First-principles data

When ordered TiNI0.5Br0.5 (space group Pmm2, orthorhombic) is calculated with r2SCAN meta-GGA, the net magnetization is 0.00 μB/atom.
When SrHfV2O8 (space group C2/m) is calculated with r2SCAN meta-GGA, the mass density is 4.48 g/cm3, the energy above the lowest-energy combination of other phases is 1 meV/atom and the atomisation energy per atom is 6.43 eV/atom.
When CoS (space group P42/mnm) is calculated with r2SCAN meta-GGA, the net magnetization is 0.00 μB/atom.
When TlSbS2 (space group P-1) is calculated with r2SCAN meta-GGA, the mass density is 5.95 g/cm3, the energy above the lowest-energy combination of other phases is 15 meV/atom and the atomisation energy per atom is 3.04 eV/atom. Experiment gives TlSbS2 (weissbergite, P-1) a density of 6.1 g/cm³ (X-ray).
We ran DFT (PBE) on zinc aluminum selenide (ZnAl2Se4) (space group Amm2, orthorhombic) (compare: structure) and found that its Eg (PBE) is 0.91 eV. In the lab, ZnAl2Se4 (I-4) shows a band gap of 3.5 eV (single crystal, 298 K).
We ran r2SCAN meta-GGA on FeCo2Pd (space group Fm-3m, cubic) and found that its E_form is 0.04 eV/atom.
We ran HSE06 hybrid DFT on LiAlC (space group Pnma, orthorhombic) and found that its calculated energy band gap is 1.66 eV.
When La3SbO3F3 (space group R-3m) is calculated with r²SCAN+D4, the E_form is -3.74 eV/atom.
We ran DFT (PBE) on barium difluoride (BaF2) (space group Cmcm, orthorhombic) and found that its net magnetization is 0.00 μB/atom.
When cobalt(III) fluoride (CoF3) (space group C2/c, monoclinic) is calculated with HSE06 hybrid DFT, the calculated energy band gap is 4.09 eV.
When iron(III) titanate (Fe2TiO5) (space group P-1, triclinic) (element: Fe) is calculated with PBEsol+U+V (U and V by linear response), the maximum local magnetic moment (PBEsol+U+V) is 3.96 Bohr magnetons.
We ran r2SCAN meta-GGA on KMnCoP2 (space group P4/nmm) and found that its volume is 19.0 Å3/atom.
We ran r2SCAN meta-GGA on Li10Ge5IrO18 (space group P2/c) (remark: the magnetic order is undecided) and found that its net magnetization is 0.03 μB/atom.
When MgHgTe2 (space group I-42d) is calculated with a learned potential, quasi-harmonic to first order, on a structure that the potential relaxed and DFT didn't, the mean linear thermal expansivity at room temperature calculated with a machine-learned force field (MLFF) is 4.7 ppm/°C, the mean αL (ML potential, 300–1000 K) is 5.1 ppm/°C, the thermodynamic Grüneisen parameter at room temperature computed with a machine-learned interatomic potential is 0.52, the thermal pressure coefficient at room temperature from a machine-learning potential is 0.62 MPa/K, the lattice thermal expansion coefficient (1/a)(da/dT) at room temperature with an ML potential is 5.7 ppm/°C and the αb (300 K, MLIP) is 5.7 ppm/°C.
When Sr2Pd2Ge (space group Fdd2, orthorhombic) is calculated with r2SCAN meta-GGA, the net magnetization is 0.00 μB/atom.
We ran r2SCAN meta-GGA on NaSn2P2 (space group R-3m, rhombohedral) and found that its E_form is -0.28 eV/atom.
We ran r²SCAN+rVV10 on (H3O)I (space group R3m, rhombohedral) and found that its mass density is 3.03 g/cm3, its energy above the lowest-energy combination of other phases is -17 meV/atom and its atomisation energy per atom is 2.96 eV/atom.
When BiC6F3 (space group P1, triclinic) (non-spin-polarized) is calculated with r²SCAN+rVV10, the mass density is 4.94 g/cm3, the atomisation energy per atom is 6.17 eV/atom and the DOS at the Fermi level is 0.01 per eV per atom.
When LaAgSeI2 (space group R-3m) is calculated with r²SCAN+rVV10, the net magnetization is 0.00 μB/atom.
When Gd(OH)S·H2O (space group Cm, monoclinic) is calculated with r²SCAN+rVV10, the calculated energy band gap is 3.35 eV.
We ran DFT (PBE) on LiScSe2 (space group R-3m, rhombohedral) and found that its calculated energy band gap is 1.10 eV.
We ran r²SCAN+U on CoSnO3 (space group R3c) and found that its net magnetization is 0.00 μB/atom.
We ran r²SCAN+U on Cu2CoSiO5 (space group C2/m) and found that its maximum local magnetic moment is 2.61 Bohr magnetons, its net magnetization is 0.00 T and its energy of the lowest non-ferromagnetic order relative to the ferromagnetic state is -9 meV per magnetic atom.
We ran HSE06+D3 on LaBiOSe2 (space group P4/nmm, tetragonal) and found that its calculated energy band gap is 0.92 eV.